| Crystal | Symmetry | Case | Theory | Remark | Result |
|---|---|---|---|---|---|
| monoclinic AgCd$_2$GaSe$_2$S$_2$ | Cm, monoclinic | - | r2SCAN+rVV10 | - | shear modulus 15 GPa; Young's modulus (Y) 41 GPa |
| monoclinic Nb$_2$Cr$_2$C$_3$(001) surface | C2/m, monoclinic | - | r2SCAN meta-GGA | - | vacuum work function 4.25 eV |
| tetragonal MnGeO$_4$(100) surface | I4$_1$md, tetragonal | - | r2SCAN+U | - | ionization potential (IP) 7.48 eV |
| cubic Cu$_3$AsS$_4$ | P-43m, cubic | - | HSE06 hybrid DFT | without LO-TO splitting | highest Γ-point phonon frequency 353 cm^-1 |
| FeAlTiO5 | Cmc21 | - | r2SCAN+U with the gap of HSE06, with independent particles | - | extinction coefficient κ of the film at a wavelength of 248 nm 0.67; film refractive index at 248 nm 2.71 |
| tetragonal In$_2$AsP | P-4m2, tetragonal | - | HSE06 hybrid DFT | - | calculated min. direct gap 0.83 eV; D$_{calc}$ 5.15 g/cm^3; energy relative to competing phases 7 meV/atom |
| rhombohedral AlSiTe | R-3m, rhombohedral | - | r2SCAN meta-GGA | - | calculated min. direct gap 1.63 eV |
| cubic Zn$_8$TeSe$_7$ | F-43m, cubic | - | perturbation theory (r2SCAN) | - | AMSET input high-frequency relative permittivity 6.6 |
| Zn3Al2Te6 | C2 | - | r2SCAN+rVV10 | - | K$_0$ 41 GPa |
| monoclinic Hf$_2$Se$_3$(010) surface | Cc, monoclinic | - | r2SCAN meta-GGA | - | vacuum work function 4.30 eV |
| tetragonal Li$_4$BaPd$_2$ | P4$_2$/mnm, tetragonal | - | r2SCAN meta-GGA | - | r2SCAN λ⟨ω²⟩ with spin-orbit correction where applied 136 meV²; logarithmic average phonon frequency ω$_{log}$ in r2SCAN, including any spin-orbit correction 12.4 meV |
| KNb3O8 | Cmcm | - | DD-RSH-CAM with spin-orbit coupling | - | calculated DD-RSH-CAM E$_g$(min. direct) − E$_g$(fundamental) 0.14 eV |
| tetragonal Ca$_2$MgSi$_2$O$_7$ (dicalcium magnesium disilicate) | P-42$_1$m, tetragonal | - | HSE06 hybrid DFT | - | calculated min. direct gap 6.77 eV |
| Mg4ZnTe5 | R3m | - | r2SCAN+rVV10 | - | D$_{calc}$ 4.11 g/cm^3; energy relative to competing phases 13 meV/atom; energy of cohesion 3.06 eV atom⁻¹ |
| triclinic CuHgMn$_2$O$_6$ | P-1, triclinic | - | derived from displacements and Berry phases for the dielectric response (r2SCAN+U) | - | wavenumber of the lowest infrared-active vibration 88 cm^-1 |
| hexagonal Sr$_4$Nb$_2$O$_9$(0001) surface | P6$_3$/m, hexagonal | - | r2SCAN meta-GGA | may be polar | γ$_{surf}$ 1.51 J m⁻² |
| orthorhombic Sc$_4$GeS$_2$ | Cmcm, orthorhombic | - | r2SCAN meta-GGA | - | second-largest principal plasma energy ħω_p as a fraction of the largest 0.92; solar absorption efficiency of a flat surface 52 %; visible light transmission (VLT) at 200 nm film thickness 0.00 %; localised surface plasmon Q factor (−ε$_1$/ε$_2$) for 555 nm light 0.00; reflectance R at λ = 555 nm 39 %; difference in reflectivity between polarization directions at a wavelength of 555 nm 7 points |
| rhombohedral Gd$_2$SeI$_2$ | R-3m, rhombohedral | - | HSE06 hybrid DFT | - | calculated band gap 0.00 eV |
| orthorhombic SrCu$_2$GeSe$_4$ | Ama2, orthorhombic | - | HSE06 hybrid DFT | - | calculated band gap 1.70 eV |
| tetragonal Ra$_4$OF$_6$ | P4$_2$/nmc, tetragonal | - | HSE06 hybrid DFT | - | calculated min. direct gap 4.16 eV; calculated band gap including spin-orbit coupling 4.06 eV |
| Pd7Ag | Fm-3m | (110) surface | r2SCAN meta-GGA | - | vacuum work function 4.78 eV |
| Sc4PtGe3 | Pmm2 | - | r2SCAN, from the optical spectrum | - | Drude plasma frequency 2.99 eV |
| tetragonal CaAu$_2$Si$_2$ | I4/mmm, tetragonal | - | r2SCAN meta-GGA | - | D$_{calc}$ 8.65 g/cm^3; energy relative to competing phases -3 meV/atom; energy of cohesion 4.15 eV atom⁻¹; density of states at the Fermi level 0.25 per eV per atom |
| monoclinic Li$_5$Mg$_2$Ag$_5$(20-1) surface | C2/m, monoclinic | - | r2SCAN meta-GGA | - | vacuum work function 3.10 eV |